Computed values

* Sn2Pt2S5Se3 (P3m1), Al substituting for Pt (next to 6 S), 1 in 6: SevenNet-l3i5+D3(BJ) (machine-learned potential) substitutional energy -1.42 eV
* ReAl12 (Im-3), (001) surface, 3.7 Å film: HSE06 (remark: doubtful: it includes the strain energy of another functional's geometry) surface energy γ 1.36 J m-2
* BaPbMgF6 (Cmcm): HSE06 cell volume per atom 14.5 Å³/atom
* YRh4CuGa2 (P4/mmm), Cd substituting for Ga (14-fold site), 1 in 8: PBEsol near-Fermi-level density of states (DOS, window half-width ≈ 0.4 eV) 0.579 states/eV per atom
* LaIr2In2 (I4/mmm), (100) surface, 8.6 Å film: BEEF-vdW work function 4.15 eV
* CoNi3Cu4 (R3m): EAM (force field) min. optical phonon freq. at Γ (imag. as negative) 48.58 1/cm
* AuCu2Sn3 (P-3m1), In_Sn (site 2 of 3), 1 out of 18: SG4 (remark: doubtful: it includes the strain energy of another functional's geometry) substitutional energy 0.08 eV
* Ca2CrTaO6 (C2/m), neutral Cr-on-Ca antisite, 40-atom cell, from the pure elements: r2SCAN+rVV10 (remark: not the ground state) formation enthalpy 4.52 eV
* InAlAsSb (P3m1), (11-20) surface, 8.6 Å film: CHGNet 0.3.0 (machine-learned potential) surface energy γ 0.21 J m-2
* Pb2CdSnTe4 (P4mm), (110) surface, film thickness 12.6 Å: r2SCAN average nearest-neighbor distance 2.994 Å, film thickness measured between the outermost atomic centers 9.907 Å, minimum distance between any two atoms 2.882 Å
* Ta2TiMo5 (Fmmm): AM05 near-Fermi-level density of states (DOS, window half-width ≈ 0.4 eV) 0.781 states/eV per atom
* ordered In0.5Ga0.5Se (P3m1): PET-OMat-S+D3(BJ) (machine-learned potential) cell volume per atom 26.9 Å³/atom